GGA-PBE run on monoclinic Ga5Sb2P2As (Pm) (remark: doubtful: it includes the strain energy of another functional's geometry) finished: ΔHf = -0.24 eV/atom
GGA-PBEsol run on trigonal CoAl2 intermetallic (P-3m1) finished: ΔHf = -0.22 eV/atom
r²SCAN+rVV10 run on monoclinic ordered Sn0.5Ge0.5F2 (P2_1) finished: ΔHf = -2.33 eV/atom
GGA-PBE run on tetragonal niobium cobalt silicide Nb4CoSi (P4/mcc) finished: ΔHf = -0.37 eV/atom
PET-OMat-S (machine-learned potential) run on tetragonal MnFeNi2 intermetallic (P4mm) finished: ΔHf = 0.00 eV/atom
r2SCAN meta-GGA run on Li2CdSnS4 (Pmn21) (remark: doubtful: it includes the strain energy of another functional's geometry) finished: ΔHf = -1.03 eV/atom
RPBE run on monoclinic Pb3Cd3Se2STe3 (Cm) finished: ΔHf = -0.44 eV/atom
PET-OMAD-S+D3(BJ) (machine-learned potential) run on MoSSe (Cm), sheet, 1 layer finished: ΔHf = -0.74 eV/atom
r²SCAN+rVV10 run on orthorhombic cobalt iridium silicide CoIr2Si6 (Immm) finished: ΔHf = -0.48 eV/atom
DFT-LDA run on monoclinic cadmium magnesium molybdenum oxide CdMgMo2O8 (P2) finished: ΔHf = -2.37 eV/atom
rSCAN run on cubic Cd4H5F3 (P-43m) finished: ΔHf = -0.63 eV/atom
MACE-MPA-0+D3(BJ) (machine-learned potential) run on triclinic calcium aluminum gallium oxide Ca2Al7GaO14 (P1) finished: ΔHf = -3.14 eV/atom